Simulation summary

formula  system  functional  remark  result
freestanding (100)-oriented HfO2 thin film 6 cation layers thick, cut from the ferroelectric orthorhombic Pca2_1 phase  polar axis: c, adsorbed NH3: 2 per face, cell area: 25 Å²  HSE06 on r2SCAN+rVV10 geometries  not checked against measurements; it may have no barrier to the lower form; sensitive to the arrangement of H; only metastable; the k-mesh can miss a band edge  electron affinity (from the bulk band edge, mean of both faces) -0.75 eV
free-standing (101) slab of nonpolar orthorhombic (Pbcn) ZrO2 with 7 cation layers  indices defined for lattice constants 5.0, 5.6, 5.2 Å, nothing adsorbed  one-shot HSE06 on r2SCAN+rVV10 orbitals and geometries  not checked against measurements; the Pbcn crystal isn't quite a minimum; the k-mesh can miss a band edge  electron affinity (from the bulk band edge, face with the higher vacuum level) 1.25 eV; electron affinity (from the bulk band edge, face with the lower vacuum level) 0.65 eV
freestanding (001)-oriented Hf0.5Zr0.5O2 thin film 6 cation layers thick, cut from the ferroelectric orthorhombic Pca2_1 phase  polar axis c, Hf and Zr in alternate planes, with 1 × (O replaced by N on the positive face and H⁺ added on the negative face) per 26 Å² cell  HSE06 on r2SCAN+rVV10 geometries  not checked against measurements; sensitive to the arrangement of H; the k-mesh can miss a band edge  electron affinity (from the bulk band edge, polarization's positive face) 3.23 eV; electron affinity (from the bulk band edge, polarization's negative face) 1.58 eV